Within r2SCAN+rVV10+SOC, Al₃As₃InSb in P3m1 is found to have a harmonic average of the effective mass of holes over crystal directions of 0.222 m_e.
In₄P₃Sb in P-43m was studied in r2SCAN, where its harmonic average of the effective mass of holes over crystal directions equals 0.091 m_e, its Hill shear modulus equals 30.47 GPa, its aggregate Young's modulus Y (VRH) equals 78.31 GPa, its energy relative to the composition-weighted average of InP and InSb in their F-43m forms equals 45.67 meV atom⁻¹, its polycrystalline Poisson's ratio ν (Hill average) equals 0.285 and its empirically estimated Vickers hardness equals 4.600 GPa.
Within r2SCAN, Al₂As₃GaIn₃Sb₃ in P31m (remark: doubtful: the gap is so narrow that the bands may be inverted) is found to have a harmonic average of the effective mass of holes over crystal directions of 0.104 m_e.
Within LDA, AlGa₃Mg₂Te₈ in C2 is found to have a harmonic average of the effective mass of holes over crystal directions of 0.315 m_e.
Within rVV10, Ge₃S₄Se₄Sn in P222 is found to have a harmonic average of the effective mass of holes over crystal directions of 2.402 m_e, a maximum zone-centre phonon frequency ω_max of the modelled cell of 397.8 cm-1 and an energy relative to the composition-weighted average of SnSSe and GeSSe in their Pccm forms of 6.835 meV atom⁻¹.
Al₂In₃P₅ in C2 was studied in r2SCAN, where its harmonic average of the effective mass of holes over crystal directions equals 0.275 m_e.
BiGeO₅Sb in Cm was studied in r2SCAN, where its harmonic average of the effective mass of holes over crystal directions equals 3.277 m_e and its energy relative to the composition-weighted average of Bi₂GeO₅ and Sb₂GeO₅ in their Cmc21 forms equals 5.631 meV atom⁻¹.
S₂SeTe₃Zn₆ in Cm was studied in PBEsol, where its harmonic average of the effective mass of holes over crystal directions equals 0.215 m_e.
Cl₆Cs₂KRh in Fm-3m was studied in LDA, where its harmonic average of the effective mass of holes over crystal directions equals 3.729 m_e.
In₂MgN₆Si₂Zn in P1 was studied in LDA (remark: doubtful), where its harmonic average of the effective mass of holes over crystal directions equals 0.884 m_e.
Within r2SCAN, AlGa₃Se₆ in Cm is found to have a harmonic average of the effective mass of holes over crystal directions of 0.507 m_e and an energy relative to the composition-weighted average of Ga₂Se₃ and Al₂Se₃ in their I41md forms of 1.497 meV atom⁻¹.
CdHf₂MgO₁₀Ti₂ in Cm was studied in LDA (remark: doubtful), where its harmonic average of the effective mass of holes over crystal directions equals 4.774 m_e.
Within r2SCAN, Cu₃S₂Sc₃Se₄ in Cm is found to have a harmonic average of the effective mass of holes over crystal directions of 0.449 m_e, a Hill shear modulus of 34.76 GPa, an aggregate Young's modulus Y (VRH) of 91.12 GPa, an energy relative to the composition-weighted average of ScCuSe₂ and ScCuS₂ in their P3m1 forms of 3.355 meV atom⁻¹, a polycrystalline Poisson's ratio ν (Hill average) of 0.311 and a vL (polycrystal) of 5.086 km/s.
Ag₃LiSe₄Zr in P-43m was studied in r2SCAN, where its harmonic average of the effective mass of holes over crystal directions equals 0.627 m_e.
Within r2SCAN, Al₂Ga₂NP₃ in R3m is found to have a harmonic average of the effective mass of holes over crystal directions of 0.283 m_e.
Be₃HgS₂Te₂ in Cmm2 was studied in PBEsol, where its harmonic average of the effective mass of holes over crystal directions equals 0.228 m_e, its Hill shear modulus equals 31.68 GPa, its aggregate Young's modulus Y (VRH) equals 81.89 GPa, its maximum zone-centre phonon frequency ω_max of the modelled cell equals 529.7 cm-1, its energy relative to the composition-weighted average of Be₃HgTe₄ and Be₃HgS₄ in their P-43m forms equals 72.17 meV atom⁻¹ and its polycrystalline Poisson's ratio ν (Hill average) equals 0.292.
Within TPSS, a sheet of Hf3ZrS2Se6 in Pm (1 layer) is found to have a harmonic average of the effective mass of holes over crystal directions of 0.191 m_e.
Within r2SCAN+SOC, BeTl2SiTe4 in I-42m is found to have a harmonic average of the effective mass of holes over crystal directions of 0.501 m_e.
Within r2SCAN, CuH₂K in I-42d is found to have a harmonic average of the effective mass of holes over crystal directions of 0.676 m_e, a Hill shear modulus of 17.77 GPa, an aggregate Young's modulus Y (VRH) of 45.94 GPa, a stiffness matrix element C11 of 78.19 GPa, a stiffness matrix element C12 of 8.72 GPa and a stiffness matrix element C13 of 27.96 GPa.
CdH₃I₃S in P1 was studied in rVV10 (remark: doubtful), where its harmonic average of the effective mass of holes over crystal directions equals 1.016 m_e.
I₆KRb₂Tl₃ in C2/m was studied in PBEsol (remark: doubtful: it relaxed to a cell whose proportions differ from the given one's by over 8%), where its harmonic average of the effective mass of holes over crystal directions equals 1.188 m_e, its Hill shear modulus equals 6.09 GPa, its aggregate Young's modulus Y (VRH) equals 16.00 GPa, its maximum zone-centre phonon frequency ω_max of the modelled cell equals 99.71 cm-1, its energy relative to the composition-weighted average of RbTlI₂ and KTlI₂ in their R-3m forms equals 0.819 meV atom⁻¹ and its polycrystalline Poisson's ratio ν (Hill average) equals 0.315.
Within MS0, Cs2Ca2H2Cl3F in Fmmm is found to have a harmonic average of the effective mass of holes over crystal directions of 1.171 m_e.
Within HISS, a two-dimensional crystal of Bi₂S₃Sb₂Se₃ in Pmc2₁ (2 layers) (remark: doubtful) is found to have a harmonic average of the effective mass of holes over crystal directions of 1.376 m_e.
Within SG4, Bi₂MoO₆ in C2/m (remark: doubtful) is found to have a harmonic average of the effective mass of holes over crystal directions of 2.123 m_e.
TiVO4 in P21/m was studied in HISS (remark: doubtful), where its harmonic average of the effective mass of holes over crystal directions equals 4.663 m_e.
Within rev-vdW-DF2, a sheet of WMo2S4Te2 in Cm (1 layer) is found to have a harmonic average of the effective mass of holes over crystal directions of 0.667 m_e.
Y5BiSc2O12 in P1 was studied in PBEsol (remark: doubtful), where its harmonic average of the effective mass of holes over crystal directions equals 4.442 m_e.
Within LDA, AsCaO₈PZr in Cm (remark: doubtful) is found to have a harmonic average of the effective mass of holes over crystal directions of 3.008 m_e.
Within PBEsol, CdMg₄O₆Zn in Cm (remark: doubtful) is found to have a harmonic average of the effective mass of holes over crystal directions of 2.327 m_e.
Ge₃NiPt₂Zr₃ in Imm2 was studied in PBEsol, where its harmonic average of the effective mass of holes over crystal directions equals 0.519 m_e, its Hill shear modulus equals 69.97 GPa, its aggregate Young's modulus Y (VRH) equals 182.5 GPa, its maximum zone-centre phonon frequency ω_max of the modelled cell equals 254.6 cm-1, its polycrystalline Poisson's ratio ν (Hill average) equals 0.304 and its vL (polycrystal) equals 5.123 km/s.
MgMoO₄ in P4/nbm was studied in HSE03, where its harmonic average of the effective mass of holes over crystal directions equals 2.271 m_e.
BaSeAsPO8 in Cm was studied in sX-LDA (remark: doubtful), where its harmonic average of the effective mass of holes over crystal directions equals 1.827 m_e.